Simulation summary

CaMg14Ti intermetallic (#187) by DFT (r2SCAN) → states at the Fermi level 0.52 per eV per atom